- Mg3ZnO4 (space group Cm), (010) surface, 8.2 Å film: HSE06 hybrid DFT E_surf 1.35 J/m²
- cesium lead bromide (space group R-3c), Ga atom occupying a Pb lattice site (Ga_Pb), 1 out of 6: DFT-LDA (remark: doubtful: the moment doesn't fit the electron count, so bands are partly filled on this k-mesh) total magnetic moment per cell 0.532 Bohr magnetons, maximum spin magnetic moment on a single atom 0.150 Bohr magnetons
- alpha-tin (space group Fd-3m), Rh at a substitutional site (Rh_Sn), 1 out of 32: PBEsol+SOC electronic density of states near the Fermi level (within about 0.4 eV) 0.249 states/eV per atom
- Pd3Ni3Ag2Sn4 (space group P2/m), neutral vacant Ni site (Va_Ni) (11-fold site), 24-site supercell: r2SCAN meta-GGA average outward displacement of the defect's nearest neighbors 0.011 Å, largest displacement of a host atom 0.303 Å
- ruthenium diboride, (110)-oriented slab, about 7 Å thick, with phosphorus in place of the outermost boron: HSE06 hybrid DFT electronic density of states near the Fermi level (within about 0.2 eV) 0.290 states/eV per atom
- Ni2AgCuIn2 (space group P3m1): DFT-LDA electronic density of states near the Fermi level (within about 0.2 eV) 0.470 states/eV per atom
- V5P3N (space group P63/mcm), neutral O interstitial, 36-atom cell: BEEF-vdW electronic density of states near the Fermi level (within about 0.4 eV) 0.838 states/eV per atom
- U2AsN2 (space group P-3m1), neutral As vacancy, 30-atom cell, from the pure elements: DFT (PBEsol) formation energy E_f 3.40 eV